Simulation summary

[r²SCAN on r²SCAN+rVV10 geometries] clean m-ZrO2(-111), surface Zr atom (bonded to 5 O, and to C of the adsorbate; 0.9 Å below the adsorbate-free surface's top heavy atom) beside the adsorbed product of the step ZnEt* → Zn* + Et* (earlier: ZnEt2 dissociates at its bond to Et), adsorbed at an areal density of 0.75/nm² (remark: the product may have lower forms): initial-state Bader charge of Zr (no core hole) = 2.59 e, final-state Bader charge of Zr, including the core-hole charge = 2.61 e
[r²SCAN] an extra Zr atom in amorphous Ru46W28N26, relaxed from the largest voids, mean over sites (remark: a learned potential made the glass): QTAIM charge of Zr at the equilibrium position = 1.97 e, Bader volume of Zr at its equilibrium site = 11.8 Å^3, atomic magnetic moment of Zr at a local energy minimum = 0 μ_B, shortest Zr–X distance (X = any atom), relaxed geometry = 2.18 Å
[r²SCAN+rVV10] single Zr atom on freestanding 1H-MoSe2 monolayer with one Se vacancy in the top Se layer, adsorbed from above: QTAIM charge of Zr = 1.28 e, Zr magnetic moment (Hirshfeld) = 0.00 μ_B, total spin moment of the cell = 0.0 μ_B, shortest Zr-Mo distance = 2.72 Å
[r²SCAN] cubic IrAl [#221], point defect Zr(Al) (remark: a structure wasn't relaxed in its final electronic state): q_Bader(Zr) = 1.78 e, magnetic moment on the Zr atom = 0 μ_B, relaxation volume ΔV_rel = 10.5 Å^3, minimum Zr-Ir distance = 2.66 Å, minimum Zr-Al distance = 3.02 Å
[r²SCAN] orthorhombic IrSi [#62], point defect Zr(Ir): q_Bader(Zr) = 1.65 e, magnetic moment on the Zr atom = 0 μ_B, relaxation volume ΔV_rel = 9.3 Å^3, minimum Zr-Si distance = 2.64 Å, minimum Zr-Ir distance = 2.77 Å
[r²SCAN] hexagonal La2O3 [#164], nearest-neighbor H(i)–Zr(La) pair, charge +2, on the O site with 4 La at 2.37 to 2.45 Å, atom: Zr with 5 O at 2.03 to 2.14 Å and 1 H at 2.51 Å, part of the defect: ground-state partial charge on zirconium from Bader analysis = 2.52 e
[r²SCAN (VASP)] BP [F-43m], Zr on B's site at the coherent twin boundary on (111), a rotation twin, charge +1: net atomic charge of Zr from Bader analysis, site nearest the fault plane = 1.6 e, minimum Zr–P separation for the site nearest the fault plane = 2.338 Å, Zr off-site displacement (site nearest the fault plane) = 0.91 Å, shortest Zr–P bond length far from the fault = 2.336 Å, distance of the Zr atom from its ideal site in the bulk-like region far from the fault = 0.88 Å
[r²SCAN] trigonal Ta2C [#164], vacancy-assisted zirconium migration, substitutional on the Ta site, paired with V_Ta: QTAIM (Bader) net atomic charge of Zr at the saddle point = 1.23 e, Zr magnetic moment at the saddle point = 0 μ_B, relaxation volume at the saddle point = 3.2 Å^3, minimum Zr-C distance at the transition state = 2.06 Å, minimum Zr-Ta distance at the transition state = 2.57 Å
[r²SCAN] Zr atom inserted into amorphous Si3N4, charge state +3, ground-state site in each structural model, averaged over models (remark: a learned potential made the glass; the guest binds to a flaw of the glass in some cells): QTAIM charge of Zr = 2.03 e, total spin moment of the cell = 1 μ_B